Task: estimate the HSE06 result for an interstitial Li atom in β-Ga$_{2}$O$_{3}$ (charge-state-specific ground-state geometry) (remark: not checked against measurements).
Answer: change in charged-state formation energy at E$_{F}$ = VBM, q = +1, hydrostatic ΔV/V = -1.5% 98 meV, change in charged-state formation energy at E$_{F}$ = VBM, q = +1, hydrostatic ΔV/V = +1.5% -92 meV, E$_{form}$(ε$_{biax}$ = -2%) − E$_{form}$(ε$_{biax}$ = 0), (001) plane, q = +1, E$_{F}$ = E$_{V}$ 318 meV, E$_{form}$(ε$_{biax}$ = +2%) − E$_{form}$(ε$_{biax}$ = 0), (001) plane, q = +1, E$_{F}$ = E$_{V}$ -168 meV, change in defect formation energy at -1% strain under uniaxial stress along [100], charge state +1, Fermi level at the VBM 91 meV and change in defect formation energy at +1% strain under uniaxial stress along [100], charge state +1, Fermi level at the VBM -90 meV

Task: estimate the harmonic transition-state theory on RPBE//rev-vdW-DF2 result for the reaction SiBr2I* → SiBr2* + I* on Si-terminated TiSi(210) (axes b < c < a) (remark: no saddle, as the path falls straight to the products).
Answer: log₁₀ of the forward rate constant k$_{f}$ (s⁻¹) at 200 °C 12.1, log₁₀ of the forward rate constant k$_{f}$ (s⁻¹) at 300 °C 12.3, log₁₀ of the forward rate constant k$_{f}$ (s⁻¹) at 400 °C 12.4 and log10 k$_{b}$ (s⁻¹ per site, unit coverages) at 300 °C 12.2

Task: estimate the r2SCAN result for Th segregated at the Σ5 (210)[001] symmetric tilt grain boundary in fcc Ir (solute coverage of one atom per 0.83 nm²) (remark: this method missed its lab check).
Answer: ΔE$_{seg}$ for the most stable segregation site, bulk Ir substitutional reference (negative = attractive) -3.05 eV

Q: What does harmonic transition-state theory on rev-vdW-DF2 give for the reaction CCCC* → CCC* + C* on Al-terminated θ-CuAl$_{2}$(001) (remark: this method missed its lab check on barriers; the surface itself rearranges; a much lower path may exist)?
A: The log10 k$_{b}$ (s⁻¹ per site, unit coverages) at 300 °C is 2.8.

Q: What does HSE06 (relaxed in HSE06) give for one added water molecule (whole or as two hydroxyls) in amorphous Ga-Zn oxide (Ga:Zn = 5:1) (at a site beside a void where it rests at charge 0 as two hydroxyls, with O bonded to Ga at 1.93 Å, Ga at 2.11 Å, Ga at 2.11 Å, and O bonded to Ga at 1.93 Å, Ga at 1.97 Å) (remark: a learned potential made the glass; not checked against measurements, and a related check on crystals missed; one site in one model)?
A: The energy of the dissociated state (two OH groups) relative to the molecular state is -0.17 eV.

Q: What does PBEsol give for the Os vacancy in tetragonal Al$_{3}$Os$_{2}$ (No. 139) (remark: the same calculation in r2SCAN missed its lab check on diffusion in compounds; uses lower magnetic states in which it wasn't relaxed)?
A: The effective formation energy at 300 °C and exact stoichiometry is 1.85 eV.

Q: What does rev-vdW-DF2 give for the reaction RuF4* → RuF3* + F* on Al-terminated RuAl(100) precovered with 5.6 CH3 per nm² (periodic surface cell of 1.07 square nanometres) (remark: this method puts whole depositions too far uphill; the layer rearranges into a higher form than its reference, and a lower one may exist)?
A: The reaction energy at infinite separation of the adsorbed species is -1.27 eV.

Q: What does PBEsol with spin–orbit coupling + Landauer transport give for the Σ31 (7-32)[11-2] symmetric tilt grain boundary in CsCl-type IrAl (remark: the same calculation in r2SCAN missed its lab check on pure metals' clean boundaries)?
A: The resistance–area product (RA) is 7.94 fΩ m², the average probability of electron reflection is 71.1 % and the area-normalized Landauer conductance is 0.08958 ×10¹⁵ S/m².

Task: estimate the r2SCAN result for a suspended (111)-oriented film, 1.18 nm in thickness, of cubic ScAl$_{3}$ (No. 221) (5 atomic planes, ordered array of 3.5 Cl adatoms per nm² on the upper surface, at 300 K, current flow in the [10-1] direction) (remark: not checked against measurements).
Answer: ballistic conductance per width G/W at -0.2 eV relative to the Fermi level 5.16 G₀/nm, ballistic conductance per width G/W at -0.1 eV relative to the Fermi level 4.44 G₀/nm, ballistic conductance per width G/W at +0.1 eV relative to the Fermi level 4.08 G₀/nm and ballistic conductance per width G/W at +0.2 eV relative to the Fermi level 3.94 G₀/nm

Task: estimate the PBE0-D3(BJ)/SMD//B3LYP-D4 result for the SiH$_{2}$(OH)-Si(SiH$_{3}$)$_{2}$GeH$_{3}$/HF$_{2}$⁻ etch reaction (SiGe cluster model, Si-Si bond breaking, aqueous) (associative pathway, 3 additional explicit waters, etchant concentration 1 mol/L) (remark: this method missed its lab check; rough, as its top isn't a saddle).
Answer: Gibbs energy of activation at 25 °C taken as the largest increase from the reactants or any preceding minimum 80.4 kJ/mol and log10 k (Eyring, per bond, k in s⁻¹, 25 °C, 1 M etchant) -1.3

Task: estimate the r2SCAN result for O on F's site next to interstitial H in CaF2 (Fm-3m) (charge 0) (remark: such values missed their lab check, which had only other elements).
Answer: initial-state contribution to the Ca 2p XPS binding-energy shift from the pristine crystal, averaged over 3 atoms 2.3 Å from the defect centre -0.08 eV, initial-state contribution to the F 1s XPS binding-energy shift from the pristine crystal, averaged over 3 atoms 2.5 Å from the defect centre -0.11 eV, Ca 2p E$_{B}$(defective) − E$_{B}$(pristine) in the initial-state picture for an atom 2.9 Å from the defect centre 0.10 eV, initial-state contribution to the F 1s XPS binding-energy shift from the pristine crystal, averaged over 3 atoms 3.1 Å from the defect centre 0.01 eV, initial-state contribution to the F 1s XPS binding-energy shift from the pristine crystal, averaged over 3 atoms 3.4 Å from the defect centre -0.01 eV and Ca 2p E$_{B}$(defective) − E$_{B}$(pristine) in the initial-state picture for an atom 4.0 Å from the defect centre -0.02 eV

Q: What does r2SCAN ΔSCF on r2SCAN+rVV10 geometries give for an F atom (bonded to Ge of the surface; F-surface Ge 1.77 Å) of reacted XeF2 (split into Xe (with no bond to the surface) and 2 × F (on Ge)) on bare Ge(100) in the p(2×2) buckled-dimer reconstruction (at a coverage of 0.78/nm²) (remark: its lab check passed, but had no case like this; other products may be lower)?
A: The F 1s binding energy (referenced to the vacuum level of the adsorbate-free surface, calibrated to one measured line) is 688.48 eV.

Task: estimate the transition-state theory on ωB97M(2)//ωB97M-V result for the gas-phase reaction Zr(NMe2)3(StBu) → Zr(NMe2)3(SH) + Me2C=CH2 (remark: not checked against measurements).
Answer: log10 k∞ (s⁻¹) at 200 °C -11.9, log10 k∞ (s⁻¹) at 300 °C -7.4 and log10 k∞ (s⁻¹) at 400 °C -4.1

Q: What does PBEsol on HSE06 geometries give for the Si self-interstitial in Si (charge -1, spin 1/2, about C2v symmetry, nucleus: Si with 4 Si at 2.35 to 2.37 Å, 2.95 Å from the atom with the most spin, mean of 4 alike) (remark: probably depends on the cell's size; sensitive to the k-mesh; the isotropic part lacks core polarization)?
A: The ²⁹Si isotropic hyperfine coupling constant is -78.8 MHz and the b(²⁹Si) (A∥ = a + 2b) is -1.69 MHz.

Q: What does ωB97X-D3(BJ) give for the product complex of the gas-phase protolysis RuCp2 + HCl → RuCpCl + CpH (singlet state)?
A: The separation of the hydrogen and carbon atoms between which the reaction forms a bond is 1.09 Å and the H-C Mayer bond order (bond formed by the reaction) is 0.94.

Task: estimate the rev-vdW-DF2 result for Ru(EtCp)(dmpd) adsorbed on Ru(0001) precovered with 7.5 O per nm² (1.59 nm² cell, dmpd: 2,4-dimethylpentadienyl).
Answer: nearest-neighbour C_ads–Ru_surf distance 2.31 Å, longest intra-adsorbate Ru-C bond length 2.35 Å, longest C-C bond length in the adsorbate 1.53 Å, length of the Ru–H bond in the adsorbed state 1.99 Å and length of the C–H bond in the adsorbed state 1.14 Å

Task: estimate the transition-state theory on optB88-vdW//r2SCAN+rVV10 result for the reaction [C5H9O2]* + MoCl5 → Cl* + [C5H9O2]MoCl4* at a full inhibitor layer of pivalic acid (bound by tBuCOOH → C5H9O2* + ½ H2; 3.9 per nm²) on bare TiN(100) slab (1.78 nm² supercell, gas pressure 10 Pa) (remark: not checked against measurements; each molecule is taken to wait as the bound ion; from a constrained structure, not a true saddle; the adsorbed precursor is ionized, so this holds only at about one per cell; the final products' energy is unknown; the reference layer relaxed to a lower form; with estimated vibrations).
Answer: lg(r$_{net}$ / s⁻¹) per site, competing pathways excluded, T = 250 °C -27.0, lg(r$_{net}$ / s⁻¹) per site, competing pathways excluded, T = 400 °C -21.2 and lg(r$_{net}$ / s⁻¹) per site, competing pathways excluded, T = 550 °C -17.7

Task: estimate the ωB97M-V/SMD//B3LYP-D4 result for the Si–Si cleavage step in silicon wet etching by aqueous HF/acetic acid (cluster model Si(OH)$_{3}$-SiH$_{3}$) (associative reaction path, 1 M etchant as a preformed complex, 3 added explicit waters) (remark: this method missed its lab check; the change with temperature is unreliable).
Answer: Gibbs energy of activation at 80 °C taken as the largest increase from the reactants or any preceding minimum 78.3 kJ/mol and base-10 logarithm of the per-bond Eyring rate in s⁻¹ at 80 °C and a pre-associated etchant concentration of 1 mol L⁻¹ 1.3

Q: What does r2SCAN+rVV10 give for antipolar o-Hf$_{0.5}$Zr$_{0.5}$O$_{2}$ (Pbca) with 6.25% La cation substitution compensated by 1.56% vacancies on the O sublattice (polar-phase (001) in-plane lattice, ε$_{∥}$ = +1%, this phase in its lowest-energy epitaxial orientation, single quasirandom Hf$_{15}$Zr$_{15}$La$_{2}$O$_{63}$ supercell) (remark: not checked against measurements)?
A: The ΔE vs. polar Pca21 film is -13.3 meV per formula unit.

Task: estimate the r2SCAN result for Ge on Si's site in NiSi (Pnma) (rich limits set by the pure elements or spontaneous vacancies, ignoring other compounds) (remark: not checked against measurements).
Answer: defect formation energy of dissolved Ge, Ni-rich chemical potentials, bulk Ge reference -0.43 eV and defect formation energy of dissolved Ge, Si-rich chemical potentials, bulk Ge reference 0.52 eV

Q: What does DD-r2SCAN give for a defect pair of a La-for-Hf substitution and the O vacancy in baddeleyite-type HfO$_{2}$ (at the O site with 3 Hf neighbors (average distance 2.08 Å), spin moment 0 μB in the +1 charge state and 1 μB in the 0 charge state) (remark: the host also self-traps holes; such values missed their lab check)?
A: The luminescence band width at 0 K for capture of a hole by the defect with charge 0 is 0.52 eV.

Q: What does r2SCAN give for a Ga vacancy with added H near the interface of amorphous SiO2 on amorphous InGaZnO4 (model 2) (2.4 Å into the amorphous InGaZnO4 from interface 1) (remark: one site in one model; the defect moves or rebonds away from this site; includes a wider rearrangement of the stack; not checked against measurements)?
A: The energy required to remove the H atom to a free neutral atom at fixed defect charge 0 is 4.53 eV and the H binding energy with E$_{F}$ at the conduction band edge of a-InGaZnO$_{4}$ (free-atom reference, positive = bound) is 3.90 eV.

Task: estimate the r2SCAN with HSE06 band edges result for an interstitial Co atom in zinc blende Ge$_{0.5}$Si$_{0.5}$ (No. 216) (remark: a lower state may be missing; a charge may not be stable; such peaks were too low in GaN).
Answer: photoluminescence peak energy for radiative recombination of a valence-band hole with the defect in charge state 0 0.68 eV

Q: What does r2SCAN give for a defect pair of the C self-interstitial and an interstitial N atom in 4H-SiC (No. 186) (4H polytype, charge -1, C1 symmetry, local vibrational mode: the 2nd highest of 7, shared by the defect's N and C)?
A: The harmonic wavenumber shift Δν for ¹⁵N-for-¹⁴N substitution at the defect's nitrogen atom is -14.1 1/cm and the Δω$_{harm}$ (¹²C→¹³C at defect C) is -23.2 1/cm.